DFT results

Formula	Symmetry	System	Functional	Remark	Result
amorphous InGaZnO4 (cooled at 270 K/ps)	-	H on metal at an O vacancy holding one H (charge +1)	HSE06 on r2SCAN geometries	such values missed their lab check, which had only other elements; a learned potential made the glass; some sites include a lasting rearrangement of the glass	arithmetic mean of the ²H C_Q magnitudes at 24 sites 0.063 MHz; smallest ²H NMR quadrupolar coupling magnitude C_Q in a set of 24 sites 0.031 MHz; max abs(C_Q) for ²H over 24 sites 0.090 MHz; ²H C_Q magnitude std. dev. (1σ, 24 sites) 0.015 MHz; size of the quadrupole coupling C_Q of ²H (mean over the 4 sites where it's bonded to 1 Ga) 0.077 MHz; size of the quadrupole coupling C_Q of ²H (mean over the 4 sites where it's bonded to 1 Ga and 1 Zn) 0.071 MHz
amorphous SiO2 with 4.1 OH groups/nm²	-	C atom (in a molecule with no bond to the surface; bonded to 2 H and 2 C; one of 2 alike) of intact adsorbed tricarbonyl(1,3-cyclohexadiene)ruthenium, adsorbate coverage of 0.69 per nm²	r2SCAN on r2SCAN+rVV10 geometries	one small patch, and a learned potential made the glass; the surface is metastable, as it has a lower form	atoms-in-molecules (AIM) charge on C in the ground state 0.01 e; final-state Bader charge of C, including the core-hole charge -1.08 e; increase in the adsorbate's Bader electron population with the core hole (an overestimate of the charge transfer) 0.05; spread of the C 1s initial-state shifts across like atoms (highest minus lowest) 0.06 eV
amorphous-phase Al2O3	-	reaction Al-O + NH3 → Al-NH2 + H-O of one molecule with one Al-O bond, breaking one 1.88 Å bond, chosen for its low saddle-point energy, between an attacked Al with 5 O ligands and a leaving O linking 3 Al at 94° and 131° to the bond	rev-vdW-DF2 on r2SCAN+rVV10 geometries	barely checked against measurements; a learned potential made the glass; other bonds change too; probably about 0.2 eV too low, to judge by coupled cluster on molecules; the search is unsure in glasses with a metal; includes the molecule's move from another atom, where it may react more easily; the attacked bond doesn't fully break	Ea (from the molecule's lowest state next to the bond) 1.26 eV
Si vacancy defect on the CuAl2-type Hf2Si(101) surface terminated by both Hf and Si atoms	-	unreconstructed, termination with the lowest surface energy	RPBE + transition-state theory with r2SCAN vibrations	the same calculation in r2SCAN missed its lab check on pure metals' adatoms; this ideal face wouldn't be stable in equilibrium	log10[Dd (cm²/s)] across [-1-11] at T = 300 °C -24.8; lg(δD) for surface mass transport, δD in cm³/s, T = 100 °C, across [-1-11], stoichiometric crystal -64.5; lg(δD) for surface mass transport, δD in cm³/s, T = 300 °C, across [-1-11], stoichiometric crystal -45.0; lg(δD) for surface mass transport, δD in cm³/s, T = 400 °C, across [-1-11], stoichiometric crystal -39.6
gaseous [Sn(OtBu)2]2	-	-	PBE0-D3(BJ)	-	minimum Sn-O distance from the central atom to a ligand 2.014 Å; longest Sn–O distance from central atom to ligand 2.160 Å; IAO charge on the central Sn 0.89 e; q_Bader(Sn), central atom 1.36 e; d(M···M), M = central atom 3.465 Å
monoclinic Ga2O3	-	Mn incorporated on the Ga sublattice, at the Ga site with 6 O neighbors (average distance 2.00 Å), spin moment 3 μB in the +1 charge state and 4 μB in the 0 charge state	HISS	such values missed their lab check	vertical emission energy for radiative electron capture at charge state +1 1.62 eV; optical ionization energy (vertical) for electron detrapping from charge 0 4.45 eV
gaseous Al2Cl6	-	name: aluminium trichloride dimer	ωB97X-D3(BJ)	-	per-atom Al Hirshfeld charge 0.41 e; lowest Cl Hirshfeld atomic charge -0.20 e; maximum Cl partial atomic charge (Hirshfeld) -0.02 e
Co	P63/mmc	open step along [1-100] on the (0001) surface, unreconstructed, one layer high, from the vicinal (11-24) surface with terraces 2.5 Å wide, mean of two alternating steps	RPBE on rescaled PBEsol geometries	such dipoles came out smaller than the few measured ones	electric dipole moment of one repeat length of step (positive for work function change ΔΦ < 0) 0.233 D